First-principles data

bare RuAl(110) surface, ordered monolayer of the amine C12H27N (R-NH2 → RNH2*, R = dodecyl)
functional: r2SCAN+rVV10 on rev-vdW-DF2 geometries
remark: not checked against measurements; r2SCAN+rVV10's magnetism here may be an artefact; a small difference, which magnifies errors
grafting energy per additional molecule between grafting densities of 3.19 and 3.99 nm⁻² (negative = favourable): -1.9 eV
grafting energy per additional molecule between grafting densities of 3.99 and 5.32 nm⁻² (negative = favourable): -1.5 eV